r2SCAN+rVV10 gives an inhibitor layer of isopropanol (bound by iPrOH → C3H7O* + H*, opening a bond of the surface) on amorphous SiO₂ surface with an OH density of 4.1 nm⁻² (A = 1.45 nm² per cell) (remark: this method missed its lab check on layers' densities and losses; one more molecule would fit; one patch of a glass that a learned potential made; sensitive to the site; the slab has a lower form; this layer may not form) a reaction energy per added molecule (from 0.7 to 1.4 per nm²) of -1.21 eV and a reaction energy per added molecule (from 1.4 to 2.1 per nm²) of -0.44 eV.

r2SCAN+rVV10 gives tetragonal P42/nmc HfO₂ with Ce substituting 25% of the cations (fully relaxed Hf₂₄Ce₈O₆₄ supercell, one special quasi-random structure) (remark: the tetragonal cell is distorted, and is tetragonal only on average) an effective coordination number of Ce of 7.6, a mean bond length of Ce of 2.311 Å, an effective coordination number of Hf of 6.4, a mean bond length of Hf of 2.134 Å, an effective coordination number of O of 3.3 and a mean bond length of O of 2.171 Å.

r2SCAN+rVV10 gives the removal of one surface atom as InBr3(g) on initially bare amorphous InGaZnO4, after replacing 3.4 O per nm² by 2 Br each (1.16 nm² cell) (remark: not checked against measurements; a rebuilt layer, which a real surface needn't reach; an upper bound; one patch of a glass that a learned potential made) a removal energy (at the easiest site found, with any ligands taken from the surface) of 4.15 eV.

HSE06 at r2SCAN's lattice gives the complex formed by indium at a substitutional site and the oxygen interstitial in Si (charge 0, Cs symmetry, local vibrational mode: the 2nd highest of 2, mostly of atoms other than the defect's O) a harmonic wavenumber (64-site cell, one k-point) of 627 cm-1.

DD-PBE0 + transition-state theory with r2SCAN prefactors gives interstitial H in amorphous In-Zn oxide (In:Zn = 1:1) (162-atom sample no. 4) (remark: a learned potential made the glass; the activation energy is too high, to judge by measurements; corrected for the glass's own relaxation) an activation energy of the defect's diffusivity (charge +1, 100 to 400 °C) of 1.41 eV and a log10 of the diffusivity's Arrhenius prefactor in cm²/s (charge +1, 100 to 400 °C) of -1.8.

TASK on r2SCAN+rVV10 geometries predicts that a zero-bias junction of FE Hf₀.₅Zr₀.₅O₂(001) (Pca2_1) with Ti-terminated TiN(111) on both sides (8 cation planes thick, ordered alloy, rock-salt TiN strained to fit the film, abrupt single-domain model, polarization counted from cubic fluorite, with 1/2 O removed for each outermost cation at its top interface) (remark: not checked against measurements; such voltages were far off in lab checks, mostly with the wrong sign) has a built-in voltage (top electron barrier minus bottom, at zero displacement field) of 0.20 V.

PBEsol gives the 8-formula-unit CaTiO₃ perovskite supercell with 2 Zr substituted for Ti (single SQS, relaxed to zero stress) (remark: not checked against measurements) an energy relative to 0.75 perovskite CaTiO3 + 0.25 perovskite CaZrO3 of 61.1 meV per formula unit.

PW6B95-D3(BJ)//ωB97X-D3(BJ) (ωB97X-V for some structures) gives the post-reaction complex of the ligand exchange MoOF₄ + AlI₃ → MoOF₃I + AlFI₂ in the gas phase (multiplicity = 1) (remark: not checked against measurements) an enthalpy at 298 K relative to the separated reactants of -139.3 kJ/mol.

RPBE on rescaled rev-vdW-DF2 geometries gives Ru in place of one Co atom in the top plane of the ferromagnetic Co(0001) surface (remark: the same calculation in rev-vdW-DF2 missed its lab check on pure metals) a substitution energy (Ru taken from solid Ru, Co returned to ferromagnetic solid Co) of 0.57 eV and a segregation energy (from the like site 4.0 Å deep, negative if this site is favored) of -0.11 eV.

r2SCAN predicts that the complex formed by an oxygen dopant on a carbon site and a vacant carbon site in 4H-SiC [P6₃mc, hexagonal] (lowest-energy configuration for each charge state) (remark: not checked against measurements) has a lowest principal value of the elastic dipole (positive if it expands the crystal) (charge +1, Fermi level at the valence band top) of -22.7 eV, a middle principal value of the elastic dipole (positive if it expands the crystal) (charge +1, Fermi level at the valence band top) of -1.3 eV and a highest principal value of the elastic dipole (positive if it expands the crystal) (charge +1, Fermi level at the valence band top) of 14.8 eV.

PBEsol predicts that the jump of one solute Pt atom into a neighboring Ir vacancy in Ir [Fm3̄m, cubic] (d = 2.72 Å, Δ(x, y, z) = (0, 0.5, 0.5) in fractional coordinates) (remark: not checked against measurements) has an energy barrier of 2.08 eV.

RPBE on r2SCAN+rVV10 geometries predicts that one Ta atom on suspended single-layer 1H-WSe₂ containing one W vacancy (remark: the same calculation in r2SCAN+rVV10 missed its lab check) has a binding energy (at its deepest site, against the free atom, positive if bound) of 13.11 eV and an energy relative to an adatom on the pristine sheet (at its deepest site) of -11.92 eV.